Computed values

When barium yttrium manganese sulfide (BaYMnS4) [P-1, #2] is calculated with r2SCAN, the electron DOS mass mde is 3.0 m0, the effective density of states in the conduction band at room temperature is 1.3e+20 cm^-3, the E(next same-spin CB) − E(lowest CB) is 0.13 eV, the effective mass of holes is 4.2 m0, the hole DOS effective mass is 5.6 m0 and the 300 K effective density of valence-band states NV is 3.3e+20 cm^-3. We ran r²SCAN+U on KU2(PO4)3 [R-3c] and found that its electron DOS mass mde is 6.1 m0, its effective density of states in the conduction band at room temperature is 3.7e+20 cm^-3, its E(next same-spin CB) − E(lowest CB) is 0.00 eV, its ΔE from CBM to opposite-spin CBM is 0.83 eV, its hole DOS effective mass is 15 m0 and its 300 K effective density of valence-band states NV is 1.4e+21 cm^-3.